Simulation summary

Ti8N7 (P-3m1) by r2SCAN with the coupling to phonons → Sommerfeld constant γ from r2SCAN 20.70 mJ/(mol K²)
TaMo2S6 (Cmcm) by r2SCAN with the coupling to phonons → Sommerfeld constant γ from r2SCAN 11.34 mJ/(mol K²)
Li3CaB6C6 (P-31m) by r2SCAN with the coupling to phonons → Sommerfeld constant γ from r2SCAN 13.19 mJ/(mol K²)
Ti4GaN2 (Cmcm) by r2SCAN with the coupling to phonons → Sommerfeld constant γ from r2SCAN 9.75 mJ/(mol K²)
L21 AgAuZn2 by r2SCAN with the coupling to phonons → Sommerfeld constant γ from r2SCAN 3.15 mJ/(mol K²)
ZrTiNb3In (P4mm) by r2SCAN with the coupling to phonons → Sommerfeld constant γ from r2SCAN 32.96 mJ/(mol K²)
TmGaAl (P-6m2) by r2SCAN with the coupling to phonons → Sommerfeld constant γ from r2SCAN 3.20 mJ/(mol K²)
ScMoBC (Cmcm) by r2SCAN with the coupling to phonons → Sommerfeld constant γ from r2SCAN 2.69 mJ/(mol K²)
Ti6SiN4 (Cmcm) by r2SCAN with the coupling to phonons → Sommerfeld constant γ from r2SCAN 20.08 mJ/(mol K²)
Ti3Mo4C7 (R-3m) by r2SCAN with the coupling to phonons → Sommerfeld constant γ from r2SCAN 6.19 mJ/(mol K²)
V5ReSi2 (P-4m2) by r2SCAN with the coupling to phonons → Sommerfeld constant γ from r2SCAN 8.24 mJ/(mol K²)
Rh2PdIn3Ge4 (I4/mmm) by r2SCAN with the coupling to phonons → Sommerfeld constant γ from r2SCAN 6.92 mJ/(mol K²)